* InP (F-43m), Ti on In's site at the In core of the 30° Shockley partial, Burgers vector 1/6⟨112⟩, line along ⟨110⟩, glide plane (111), core structure: glide set, with its core atoms paired along the line, one defect per 16.7 Å of line: DFT (r2SCAN) (remark: not checked against measurements) transition level above the bulk valence band (+1/0, at the core) 0.90 eV, transition level above the bulk valence band (+1/0, in the bulk) 0.66 eV
* GaP (F-43m, no. 216), Cu_i at the Ga-terminated core of the 30° Shockley partial, Burgers vector 1/6⟨112⟩, line along ⟨110⟩, glide plane (111), core structure: glide set, with its core atoms paired along the line, one defect per 15.4 Å of line: HSE06 on r2SCAN geometries (remark: not checked against measurements; includes the potential of a charged line, which depends on the cell) transition level above the bulk valence band (+1/-1, at the core) 1.76 eV
* GaAs (F-43m), Ti on Ga's site at the As core of the 90° Shockley partial, Burgers vector 1/6⟨112⟩, line along ⟨110⟩, glide plane (111), core structure: glide set, with the double-period reconstruction, one defect per 16.0 Å of line: DFT (r2SCAN) (remark: not checked against measurements; includes the potential of a charged line, which depends on the cell) transition level above the bulk valence band (-1/-2, at the core) 0.70 eV
* GaSb (F-43m, no. 216), Ga-site Cd in the core of the 90° Ga-core Shockley partial, Burgers vector 1/6⟨112⟩, line along ⟨110⟩, glide plane (111), core structure: glide set, with the double-period reconstruction, one defect per 17.3 Å of line: DFT (r2SCAN) (remark: not checked against measurements; includes the potential of a charged line, which depends on the cell) transition level above the bulk valence band (0/-1, at the core) 0.13 eV
* AlN (P63mc, no. 186), chromium on the aluminum sublattice at a threading screw dislocation with b = [0001], b = [0001], line direction [0001], lowest-energy core found, one defect every 10.0 Å along the line: HSE06 on r2SCAN geometries (remark: not checked against measurements) transition level above the bulk valence band (0/-1, in the bulk) 3.58 eV, transition level above the bulk valence band (-1/-2, in the bulk) 5.11 eV
* GaN (P63mc), S on N's site at the threading edge (a-type) dislocation, Burgers vector 1/3⟨11-20⟩, line along [0001], glide plane (1-100), core structure: 8 ring, one defect per 10.4 Å of line: DFT (r2SCAN) (remark: not checked against measurements) transition level above the bulk valence band (+1/0, at the core) 1.47 eV, transition level above the bulk valence band (0/-1, at the core) 1.60 eV
* Si (Fd-3m), Rh on Si's site at the perfect screw dislocation, Burgers vector 1/2⟨110⟩, line along ⟨110⟩, core structure: glide set, reconstructed with a double period, one defect per 15.4 Å of line: DFT (r2SCAN) (remark: not checked against measurements) transition level above the bulk valence band (+1/0, in the bulk) 0.43 eV, transition level above the bulk valence band (0/-1, in the bulk) 0.72 eV
* AsB (F-43m, no. 216), O_i at the As-terminated core of the 90° Shockley partial, Burgers vector 1/6⟨112⟩, line along ⟨110⟩, glide plane (111), core structure: glide set, with the double-period reconstruction, one defect per 13.5 Å of line: DFT (r2SCAN) (remark: not checked against measurements; includes the potential of a charged line, which depends on the cell) transition level above the bulk valence band (0/-2, at the core) 0.49 eV